First-principles data

Task: estimate the HSE06 result for a substitutional P impurity at the Si site neighboring a substitutional Cl impurity at the C site in 4H-silicon carbide (No. 186) (4H polytype, charge -1, spin 1/2, on the hexagonal site of C and the quasi-cubic site of Si, about C1 symmetry, nucleus: Cl with 2 Si at 2.11 to 2.41 Å, part of the defect, 2.41 Å from the atom with the most spin) (remark: the isotropic part lacks core polarization; in a test radical the isotropic part was over 25% off the all-electron value).
Answer: isotropic hyperfine parameter A$_{iso}$ of chlorine-35 28.6 MHz and anisotropic HFCC b for ³⁵Cl (A∥ = a$_{iso}$ + 2b) 3.08 MHz

Q: What does PBEsol on HSE06 geometries give for a substitutional Cl impurity at the O site neighboring a substitutional Ca impurity at the Ga site in β-gallium oxide (No. 12) (charge +2, spin 1, on the Ga site with 4 O at a mean 1.84 Å and the O site with 3 Ga at a mean 1.91 Å, about C1 symmetry, nucleus: Cl with 2 Ga at 2.36 Å and 1 Ca at 2.60 Å, part of the defect, 3.13 Å from the atom with the most spin) (remark: the isotropic part lacks core polarization; in a test radical the isotropic part was over 25% off the all-electron value)?
A: The isotropic hyperfine parameter A$_{iso}$ of chlorine-35 is -0.10 MHz and the anisotropic HFCC b for ³⁵Cl (A∥ = a$_{iso}$ + 2b) is 0.73 MHz.